HSE06 gives tetragonal intermetallic MgCoGa (space group I4mm) (remark: doubtful) a lowest optical phonon at the zone centre (negative if imaginary) of 182.3 cm⁻¹.
LDA predicts that Mo2Cu (space group I4/mmm) has a volume of 14.0 Å³ per atom.
SevenNet-0+D3(BJ) (machine-learned potential) predicts that monoclinic iridium tin sulfide IrSnS (space group P21/c) has an energy of formation of -0.56 eV per atom.
r2SCAN predicts that trigonal strontium calcium antimonide SrCa2Sb2 (space group P-3m1) has a density of 3.724 g/cm³, a mean distance to the nearest neighbour of 3.194 Å, a lattice constant a of 5.141 Å, a lattice constant c of 8.012 Å and a mean distance from the Sb site to its 7 nearest neighbours of 3.312 Å.
PBEsol+D3 predicts that rhombohedral tin germanide SnGe3 (space group R3m) has a density of states within about 0.2 eV of the Fermi level of 0.065 states/eV per atom.
rMS-RPBEl gives rhombohedral potassium barium indium bromide KBa2InBr6 (space group R3) a volume of 46.8 Å³ per atom.
r2SCAN predicts that monoclinic Ga3AlSeTeS4 (space group Cm) has a mean distance from Te to its 2 nearest neighbours of 2.516 Å and a mean distance from S to its 2 nearest neighbours of 2.326 Å.
RPA@r²SCAN gives rhombohedral scandium tantalum carbide ScTaC2 (space group R3m) (remark: doubtful: it includes the strain energy of another functional's geometry) an energy of formation of -0.41 eV per atom.
PBEsol predicts that CsMgBr3 (space group P63/mmc) has a lowest optical phonon at the zone centre (negative if imaginary) of 29.65 cm⁻¹.
r2SCAN predicts that Mo8NbW (space group P-1) (on the lattice of Mo8CrW) (remark: without LO-TO splitting) has a top optical phonon of 294 cm⁻¹.
PBEsol gives Sr4SeTe3 (space group Cmmm) a bulk modulus of 38 GPa.
r2SCAN predicts that tetragonal CuInSiSe4 (space group I-4) (remark: without LO-TO splitting) has a top optical phonon of 415 cm⁻¹.
r2SCAN predicts that cubic barium hafnium platinum oxide Ba2HfPtO6 (space group Fm-3m) has a highest zone-centre vibration of the computed cell of 787.9 cm⁻¹.
r2SCAN predicts that rhombohedral calcium zinc bromide CaZnBr2 (space group R-3m) has a density of 2.605 g/cm³, a mean distance to the nearest neighbour of 3.157 Å, a lattice constant a of 4.207 Å, a lattice constant c of 33.08 Å and a mean distance from the Zn site to its 8 nearest neighbours of 4.140 Å.
PET-OMAD-S+D3(BJ) (machine-learned potential) predicts that PbHg4Se5 (space group I-4m2) has a volume of 29.6 Å³ per atom.
PBEsol predicts that CdMg3S2Te2 (space group Pm) has a hole mass (harmonic mean over directions) of 0.402 m_e, a shear modulus (Hill average) of 14.44 GPa, a Young's modulus (Hill average) of 39.10 GPa, a Poisson's ratio (Hill average) of 0.354 and a longitudinal speed of sound in a polycrystal of 4.131 km/s.
Stillinger-Weber (force field) gives rhombohedral Hg8S3Se5 (space group R3m) (remark: without LO-TO splitting) a top optical phonon of 339 cm⁻¹.
MACE-MPA-0 (machine-learned potential) predicts that tetragonal intermetallic FeCu2Ga4 (space group I4/mmm) (-3% biaxial strain in the (100) plane, other dimensions held) (remark: without LO-TO splitting) has a top optical phonon of 302 cm⁻¹.
PBEsol predicts that Be2Au (space group Fd-3m) (on the lattice of Be2Cu) has a resistivity at 300 K of 5.5 μΩ cm.
PBEsol gives cubic intermetallic Pt6AuBi (space group Fm-3m) an energy of formation of 0.01 eV per atom.
r²SCAN+D3(BJ) gives Ba2SrZn3O6 (space group C2) a hole mass (harmonic mean over directions) of 2.305 m_e, a highest zone-centre vibration of the computed cell of 649.7 cm⁻¹ and an energy of mixing from BaZnO2 and SrZnO2 in the P3121 structure of 1.491 meV/atom.
HSE06 predicts that trigonal zirconium hafnium niobium nitride ZrHfNbN3 (space group P3m1) (-2.25% biaxial strain in the (0001) plane) has a volume of 11.0 Å³ per atom.
SevenNet-0 (machine-learned potential) gives hexagonal intermetallic BaAl2Sn3 (space group P6/mmm) a volume of 27.9 Å³ per atom.
PBEsol gives tetragonal barium hafnium nitride BaHfN2 (space group I-42d) an energy of formation of -1.36 eV per atom.
LDA gives orthorhombic molybdenum zirconium tantalum silicide MoZrTa2Si2 (space group Fmm2) a density of states within about 0.2 eV of the Fermi level of 0.628 states/eV per atom.
r2SCAN gives orthorhombic intermetallic TaNbMo8 (space group Cmmm) (+1% biaxial strain in the (001) plane) (remark: without LO-TO splitting) a top optical phonon of 264 cm⁻¹.
LDA gives SrZrO3 (space group R-3) (remark: doubtful: it includes the strain energy of another functional's geometry) an energy of formation of -3.73 eV per atom. As measured, SrZrO3 (Pnma) has a formation enthalpy of -1767.3 kJ/mol, or -3.6634 eV/atom (298 K).
r2SCAN predicts that tetragonal B5N4As (space group I-4) (on the lattice of B5N4P) has a mean distance to the nearest neighbour of 1.614 Å and a mean distance from the As site to its 4 nearest neighbours of 1.890 Å.
PBEsol on HSE06 bands with spin–orbit coupling gives trigonal zinc hafnium nitride ZnHfN2 (space group P3m1) an electron mobility at 300 K (mean over directions) of 27.51 cm²/(V s), an electron mobility at 300 K (in the basal plane) of 33.76 cm²/(V s), an electron mobility at 300 K (along c) of 15.00 cm²/(V s), an electron mobility at 300 K (along the stress) of 15.00 cm²/(V s), an electron mobility at 300 K (across the stress, on average) of 33.76 cm²/(V s) and a hole mobility at 300 K (mean over directions) of 126.1 cm²/(V s).
PBEsol predicts that tetragonal lithium mercury selenide Li2HgSe2 (space group I4/mmm) (remark: doubtful) has a mean electronic relative permittivity of 6.318 and a long-wavelength refractive index (mean over directions) of 2.514.
r2SCAN predicts that monoclinic Ti2SiGe3 (space group Cm) has a density of states within about 0.2 eV of the Fermi level of 0.499 states/eV per atom, a Drude plasma energy (mean over directions) of 5.996 eV and a resistivity times mean free path, ρλ (mean over directions) of 9.687 10⁻¹⁶ Ω m².
PBEsol predicts that rhombohedral magnesium cadmium zinc selenide Mg2Cd4ZnSe7 (space group R3m) has an elastic constant C13 of 36.16 GPa, an elastic constant C33 of 84.69 GPa, an elastic constant C44 of 13.82 GPa, a Poisson's ratio (Hill average) of 0.358, a longitudinal speed of sound in a polycrystal of 3.842 km/s and a transverse speed of sound in a polycrystal of 1.806 km/s.